Computed values

[PBEsol] interfacial Ru at coincident Mo(110)/3C-SiC(111) (Si-terminated), A = 0.84 nm² per solute, coincidence lattice of 6:5 surface meshes, azimuthal rotation 19.5°, SiC strained by 2.3% and 0.2% (remark: the same calculation in r2SCAN missed its lab check; an idealized interface, with no sites tried inside the SiC): change in Griffith work of interfacial separation per solute atom (Rice-Wang, negative if embrittling), solute on the molybdenum fracture surface = -0.16 eV
[r2SCAN] Al3Ir (P63/mmc), free-standing 1.49 nm thick (11-20) film, 7 atomic layers, 300 K, current along [1-100] (remark: not checked against measurements): ballistic conductance per width G/W at -0.2 eV relative to the Fermi level = 6.06 G₀/nm, ballistic conductance per width G/W at -0.1 eV relative to the Fermi level = 6.39 G₀/nm, ballistic conductance per width G/W at +0.1 eV relative to the Fermi level = 6.90 G₀/nm, ballistic conductance per width G/W at +0.2 eV relative to the Fermi level = 6.05 G₀/nm
[LC-ωPBE-D3(BJ)/SMD//B3LYP-D4 with no outer waters] formation of [Mn(C2H7NO)2(H2O)2]²⁺ from [Mn(C2H7NO)(H2O)4]²⁺ and C2H7NO with release of 2 H2O in aqueous solution, ligand, in any protonation state: ethanolamine (remark: the same calculation in ωB97M-V/SMD missed its lab check; the method's mean absolute error on like measurements is 10.4 log units): log10 of the stability constant at 25 °C = 5.5
[r2SCAN ΔSCF] monoclinic Ga2O3, Al atom occupying a Ga lattice site next to an In atom occupying a Ga lattice site, charge 0, on the Ga site with 6 O at 1.94 to 2.07 Å, atom: In with 6 O at 2.07 to 2.21 Å, part of the defect (remark: such values missed their lab check, which had only other elements): In 3d core-level binding energy shift relative to substitutional In on the Ga site in charge state 0 = 0.03 eV, initial-state component of the In 3d XPS chemical shift, referenced to indium substituting for gallium in the 0 charge state = 0.02 eV, final-state screening term in ΔEB(In 3d) relative to In_Ga(q = 0) = 0.01 eV
[RPBE on r2SCAN geometries] hexagonal Os (P63/mmc), Be on a lattice site (remark: not checked against measurements): solution energy of Be relative to bulk Be = 0.90 eV
[LAK on r2SCAN+rVV10 geometries] 2H-WS2 (space group P63/mmc) with Cl replacing 1.56% of the S atoms (5.7×10²⁰ cm⁻³), bulk layered crystal, periodic neutral dopants, undoped r2SCAN+rVV10 lattice, site symmetry m, no SOC (remark: not checked against measurements; another form is close in energy, and other methods may prefer it): valence-band shift ΔEv relative to the undoped crystal, aligned at the host cores = -0.014 eV, VBM spectral weight = 99 %, Cl contribution to the valence band maximum = 0.2 %, difference in valence band edge energy between spin channels (minority minus majority) = 0.020 eV, doping-induced conduction band edge shift (aligned at the host cores) = -0.032 eV, CBM spectral weight = 87 %
[r2SCAN+rVV10] a free-standing (011) film of 8 cation layers cut from polar orthorhombic (Pca21) Hf0.5Zr0.5O2, polar axis c, Hf and Zr in alternate planes, at +1.5% biaxial strain, bare (remark: not checked against measurements): E_rel of the parent bulk at equal strain (ref. unstrained bulk m-phase, P21/c) = 55.8 meV per cation
[ωB97M-V with measured sublimation enthalpies and rev-vdW-DF2's formation energy of the solid] reaction 5 Al(CH3CH(CH2)CH3)3(g) + NiCp2(g) → NiAl3(s) + 2 Al(CH3CH(CH2)CH3)2Cp(g) + 11 CH3C(CH2)CH3(g) + 11/2 H2(g) (remark: this method missed its lab check): ΔH(298 K) of reaction = 4.46 eV
[r2SCAN+rVV10//rev-vdW-DF2] SiH3 adsorbed on Ru(0001) precovered with 5.9 Cl per nm², 1.02 nm² cell (remark: the same calculation in rev-vdW-DF2 missed its lab check on clean surfaces): formation energy (reference species: SiH4(g), H2(g)) = -2.00 eV, E_ads − E_ads(clean surface), positive if weaker = 0.98 eV
[r2SCAN] Ge substituting for Al at the Σ3 (111)[1-10] symmetric tilt grain boundary in NiAl with the CsCl structure, most open Al substitutional site, solute coverage 1/0.57 nm⁻² (remark: not checked against measurements): segregation energy from substitutional solution in the NiAl bulk (negative when the solute is bound) = -0.13 eV
[RPBE//rev-vdW-DF2] CN(ads) on Rh(100) (remark: the same calculation in rev-vdW-DF2 missed its lab check): energy of formation from CH4(g), NH3(g) and H2(g) = 2.12 eV
[DD-PBE0 on HSE06 geometries] alpha-Ge, Ga–vacancy pair, at the measured lattice, charge 0, spin 1/2, about Cs symmetry, nucleus: Ge with 4 Ge at 2.45 to 2.48 Å, 2.48 Å from the atom with the most spin, mean of 2 alike (remark: sensitive to the k-mesh): net unpaired spin inside the atomic Voronoi polyhedron = 0.045 electrons
[r2SCAN] amorphous InGaZnO_x (In/Ga/Zn molar ratio 1/3/6), Zn atom (bonded to 4 O; to 5 O without the defect; 2.35 Å from the defect) at an O vacancy holding one H (charge +1; as H on metal; the missing O was bonded to 2 Ga and 2 Zn; nearest metals Zn at 1.8 Å, Ga at 1.9 Å, Ga at 2.4 Å, Zn at 2.4 Å and Ga at 3.5 Å) (remark: not checked against measurements; a learned potential made the glass; without the cell's charged background, about 0.2 eV higher per unit of positive charge; with the core hole its sign may differ): initial-state ΔBE(Zn 1s) vs. the Zn mean in the defect-free film = 0.27 eV, initial-state Zn 1s core-level binding energy shift relative to the same atom in the defect-free structure = 0.30 eV
[rev-vdW-DF2] the reaction SiH2Cl2* → SiHCl2* + H* on Si-terminated CoSi2(111) precovered with 4.0 (Cp) per nm², 1.49 nm² cell (remark: this method missed its lab check on clean surfaces' barriers; the layer has a lower arrangement that the search missed; the layer rearranges into a higher form than its reference, and a lower one may exist): activation energy from the adsorbed reactant = 1.19 eV, Ea,app (from the gas-phase reactant) = 0.75 eV
[HSE06] C_O-F complex near the a-Al2O3/a-InGaZnO4 interface, 2.8 Å into the a-InGaZnO4 from interface 1 (remark: one site in one model; includes a wider rearrangement of the stack; an unsure charge correction; not checked against measurements): energy required to remove the F atom to a free atom, with the Fermi level at the VBM of amorphous InGaZnO4 = 1.69 eV, binding energy of F relative to a free F atom (positive if bound), Fermi level at midgap of amorphous InGaZnO4 = 3.00 eV, binding energy of F relative to a free F atom (positive if bound), Fermi level at the CBM of amorphous InGaZnO4 = 4.42 eV
[ωB97X-D3(BJ)] product complex of the gas-phase abstraction WH2Cp2 + F → WHCp2 + HF, doublet spin state: S − S(separated reactants) at 298 K and 1 bar = -96.1 J/(mol K), Hirshfeld fragment charge (first reactant) = 0.26 e, net spin population on the first reactant fragment = 1.00
[rev-vdW-DF2//r2SCAN+rVV10] SiH3(NMe2) adsorbed on α-quartz SiO2(0001) with 9.7 F per nm², non-dissociative adsorption, θ = 0.70 nm⁻² (remark: not checked against measurements): adsorption energy, defined as E(adsorbate/surface) − E(surface) − E(free adsorbate) = -0.26 eV
[LAK on r2SCAN geometries] amorphous InGaZnO_x (In/Ga/Zn molar ratio 5/1/6), O atom (bonded to 4 Zn; 2.79 Å from the defect) at an O vacancy holding one H (charge +1; as H on metal; the missing O was bonded to 2 In and 2 Zn; nearest metals In at 1.8 Å, In at 2.1 Å, Zn at 2.4 Å, Zn at 2.7 Å and Zn at 2.9 Å) (remark: such values missed their lab check; a learned potential made the glass; includes a lasting rearrangement of the glass): ¹⁷O quadrupolar coupling constant C_Q = 1.77 MHz
[LAK on r2SCAN geometries] amorphous indium-zinc oxide (2:1 In:Zn), O atom (bonded to 3 In and 1 Zn at 2.09 to 2.28 Å), quenched, defect-free, sample ID 7 (remark: such values missed their lab check; a learned potential made the glass): ¹⁷O quadrupolar coupling constant C_Q = 2.04 MHz
[DD-r2SCAN + one-dimensional multiphonon theory with HSE06 coupling] c-Si, As on a lattice site next to Te on a lattice site, spin-polarized, total moment 1 μB at charge state +2 and 0 μB at charge state +1 (remark: it has rearranged away from the named sites; the pair isn't bound at some charges; one vibration describes it poorly; such values missed their lab check badly, and real capture can be far faster): hole capture cross-section σp at 300 K via direct multiphonon emission, defect charge q = +1 before capture = 8.7e-18 cm²
[r2SCAN] rutile SnO2 (P42/mnm), Ca on Sn's site, net spin 1 μB at charge -1 and 0 μB at charge -2 (remark: such energies were too low in their lab check): Eem for electron capture at q = -1 (vertical, if radiative) = 0.92 eV, vertical optical ionization energy, electron to the conduction band, initial charge state -2 = 1.60 eV, photon energy of vertical emission on hole capture at charge -2, if radiative = 0.17 eV, vertical photoionisation energy for hole release from charge state -1 = 0.86 eV
[r2SCAN+rVV10] 5-layer stack of MoSe2 in AbA BcB AbA BcB CaC stacking, site order: bottom to top, uppercase = anion (remark: not checked against measurements): average electrostatic potential at the atoms of layer 5 relative to those of layer 4 (layers numbered from the bottom) = -55.7 mV, upward e⁻ transfer (layer 4 → layer 5) = 1.57 ×10¹² cm⁻²
[ωB97M-V/SMD//B3LYP-D4] Si–N bond cleavage in the silicon nitride cluster model Si(NH2)(OH)2-N(SiH3)2 by HF with HCl in aqueous solution, 3 additional explicit water molecules, 1 M preassociated etchant, associative pathway (remark: this method missed its lab check): product complex (PC) electronic energy relative to infinitely separated reactants = -171.2 kJ/mol
[transition-state theory on ωB97M-V//r2SCAN+rVV10] clean (111) surface of bixbyite Sc2O3, ligand transfer O* + SOCl2 → O-SOCl* + Cl*, which hands Cl to a top Sc atom (originally bonded to 5 O), 1.67 nm² surface cell (remark: not checked against measurements; the ligand ends on another atom): base-10 logarithm of the forward rate per unoccupied site in s⁻¹, from the gas at 1 Torr, 150 °C = 3.7, base-10 logarithm of the forward rate per unoccupied site in s⁻¹, from the gas at 1 Torr, 250 °C = 3.1, base-10 logarithm of the forward rate per unoccupied site in s⁻¹, from the gas at 1 Torr, 350 °C = 2.8, log10(k/s⁻¹) from the adsorbed state at 150 °C = 5.1, log10(k/s⁻¹) from the adsorbed state at 250 °C = 6.5, log10(k/s⁻¹) from the adsorbed state at 350 °C = 7.5
[HSE06 ΔSCF on r2SCAN+rVV10 geometries] hydroxylated m-HfO2(-111) with terminal and bridging OH coverages of 2.3 and 2.3 nm⁻², C atom (in C9H23HfN3; bonded to 3 H and N; one of 3 alike) of the adsorbed product of the step O-Hf(NEtMe)3* + O → O-Hf(NEtMe)2(NMeCHMe)* + OH (earlier: Hf(NEtMe)4 binds at O-H and loses NEtMe as HNEtMe), 0.76 nm⁻² coverage (remark: its lab check passed, but had no case like this; the product may have lower forms): C 1s binding energy (referenced to the vacuum level of the adsorbate-free surface, calibrated to one measured line) = 290.26 eV
[r2SCAN] regular As-As bond + 2 H, near the Al2O3/In0.5Ga0.5As(001) interface, As-terminated, in In0.5Ga0.5As, 1.2 Å from the lower As-terminated In0.5Ga0.5As(001)/Al2O3 interface (no. 2) (remark: one site in one model; includes a wider rearrangement of the stack; not checked against measurements): energy released on binding 2 free H atoms at constant charge +1 = 4.90 eV
[rev-vdW-DF2] CH3OH* → CH2OH* + H* on EtCp-precovered Ir(111) (1.9 EtCp/nm²), surface cell area 1.61 nm² (remark: this method missed its lab check on clean surfaces' barriers; it binds differently on the clean surface; the clean surface's cell may differ in width): ΔEa,app (covered − clean), with gas-phase reference states = 0.14 eV
[HSE06] tetragonal HfSiO4 (I41/amd), In hopping between interstitial positions, path: the lowest for long-range travel along one line, charge +1 (remark: a rival form or path lies close; not checked against measurements): lowest eigenvalue of the saddle-point elastic dipole tensor relative to the orientation-averaged ground state (positive for lattice expansion) = -1.0 eV, ΔP2 (ΔP1 ≤ ΔP2 ≤ ΔP3), principal values of the saddle-point elastic dipole minus the orientation-averaged ground-state dipole, positive = expansive = -0.5 eV, largest principal value of the saddle-point elastic dipole tensor relative to the orientationally averaged ground-state dipole tensor (positive for lattice expansion) = 2.1 eV
[r2SCAN ΔSCF on HSE06 geometries] HfO2-on-silicon system with (001) substrate orientation, Hf atom (bonded to 6 O at 2.06 to 2.42 Å; 2.1 Å from the defect's centre; 6.8 Å into the amorphous HfO2 from the interface) at an O vacancy (charge 0; 5.3 Å into the amorphous HfO2 from the interface) in a stack (remark: atoms' shifts narrowly missed their lab check; one small model of the interface; the frozen core made Hf's shifts 21% too large in test molecules): EB − ⟨EB⟩ for Hf 4f (average taken inside the amorphous HfO2 without the defect) = -0.60 eV
[r2SCAN on HSE06 geometries] B1 MgO, S atom occupying an O lattice site, charge +1, spin 1/2, about D2h symmetry, nucleus: Mg with 5 O at 1.94 to 2.14 Å and 1 S at 2.32 Å, 2.32 Å from the atom with the most spin, mean of 4 alike: e²qQ/h for ²⁵Mg = -6.51 MHz, net unpaired spin inside the atomic Voronoi polyhedron = 0.009 electrons
[ωB97M-V//r2SCAN+rVV10] (-111) HfF4 surface, reaction Hf(hfac)3* + F* + Hhfac(g) → Hf(hfac)4* + HF(g) at a top Hf atom (originally bonded to 6 F), 1.78 nm² surface cell (remark: not checked against measurements; a state may be metastable): reaction energy of the ligand's uptake = 1.34 eV
[ωB97M-V/SMD//B3LYP-D4] aqueous oxidation of the Si-Ge bond of SiH2-Ge on an edge of a ten-atom cage cut from silicon and capped with H, as on a (100) face, with Si elsewhere (a cluster model of SiGe) by HO2⁻, explicit solvation by 3 extra waters, 1 molar etchant, oxidation in more than one elementary step (remark: this method missed its lab check; ωB97M-V's barriers for Ge and SiGe are far above those from measured etch rates): Gibbs energy of activation at 25 °C taken as the largest increase from the reactants or any preceding minimum = 45.8 kJ/mol, log10(k_Eyring/s⁻¹) per bond at 25 °C with 1 mol/L etchant = 4.8, log10 of the bimolecular Eyring rate constant per bond (L mol⁻¹ s⁻¹, 25 °C, dilute limit) = 4.8